transition-state theory on ωB97M-V//r²SCAN+rVV10 predicts that pentakis(dimethylamido)tantalum adsorbed on a full inhibitor layer of (dimethylamino)trimethylsilane (bound by SiMe3(NMe2) + H* → SiC3H9* + C2H7N; 0.7 per nm²) on methylated amorphous SiO2 (a model of SiOCH), with 2.8 Si-CH3 and 1.4 OH per nm² (1.45 nm² cell, gas at 10 Pa) (remark: not checked against measurements; one patch of a glass that a learned potential made; the slab may have a lower form; with estimated vibrations) has a log10 of the equilibrium site occupancy (fraction of sites) by the intact molecule at 250 °C, neglecting reactions of -7.7.

transition-state theory on optB88-vdW//r²SCAN+rVV10 predicts that (cyclopentadienyl)tris(dimethylamido)hafnium adsorbed on a full inhibitor layer of diethyl sulfide (bound by Et2S → C2H5S* + C2H5*; 2.5 per nm²) on pristine Ru(0001) (10 Pa gas pressure, 1.57 nm² cell) (remark: not checked against measurements; with estimated vibrations) has a log10 of the equilibrium site occupancy (fraction of sites) by the intact molecule at 250 °C, neglecting reactions of -5.5.

transition-state theory on r²SCAN+rVV10 predicts that (cyclopentadienyl)tris(dimethylamido)hafnium adsorbed on a full inhibitor layer of methanesulfonic acid (bound by MeSO3H + NH2* → CH3SO3* + NH3; 3.4 per nm²) on amorphous Si3N4 with 4.3 NH2 and 4.3 NH per nm² (1.16 nm² cell, gas at 10 Pa) (remark: not checked against measurements; one patch of a glass that a learned potential made; the slab has a lower form; with estimated vibrations) has a log10 of the equilibrium site occupancy (fraction of sites) by the intact molecule at 250 °C, neglecting reactions of -8.4.